DFT results

[optB88-vdW] Nb₄GaC₂P (#187), (112̄0) facet, 8.0 Å film: average DOS within approximately ±0.2 eV of the Fermi level = 0.660 states/eV per atom
[HSE06] LaNi₄In₆ (#121), (001) facet, 9.5 Å film: average DOS within approximately ±0.2 eV of the Fermi level = 0.552 states/eV per atom
[EV93] ZrTi₃N₄ (#139): average DOS within approximately ±0.2 eV of the Fermi level = 0.429 states/eV per atom
[r²SCAN+rVV10] Mn₃Ga₄ (#166), (101̄1) facet, 3.5 Å film (remark: doubtful): average DOS within approximately ±0.2 eV of the Fermi level = 0.349 states/eV per atom, spin polarization P close to the Fermi level = 15.44 %
[v2-sregTM] AuAsTe (#12), (001) facet, 11.8 Å film (remark: doubtful): average DOS within approximately ±0.2 eV of the Fermi level = 0.334 states/eV per atom
[r²SCAN+SOC] Sc₂HfGe₂ (#127), (100) facet, 10.7 Å film: average DOS within approximately ±0.2 eV of the Fermi level = 1.119 states/eV per atom
[r²SCAN+SOC] Y4ScCu5 (P4/mmm), (101) surface, 13.3 Å film: average DOS within approximately ±0.2 eV of the Fermi level = 0.665 states/eV per atom
[PBEsol] Sr2Pd4As3 (I-4m2), (100) surface, 4.3 Å film (remark: doubtful): average DOS within approximately ±0.2 eV of the Fermi level = 0.706 states/eV per atom
[SOGGA] La4Pd2Sn5 (C2/m), (110) surface, 12.9 Å film: average DOS within approximately ±0.2 eV of the Fermi level = 0.717 states/eV per atom
[HSE06] Ta₃Al (#63): average DOS within approximately ±0.2 eV of the Fermi level = 0.320 states/eV per atom
[PBEsol] FeCo₃Pd₂ (#164): average DOS within approximately ±0.2 eV of the Fermi level = 1.103 states/eV per atom, spin polarization P close to the Fermi level = -70.10 %, max. atomic spin moment m_s = 2.580 Bohr magnetons
[HSE06] Au3Sn4, (100) film, about 8 Å thick (on the ordered crystal's own axes), with Ge for the outermost Sn (remark: doubtful): average DOS within approximately ±0.2 eV of the Fermi level = 0.255 states/eV per atom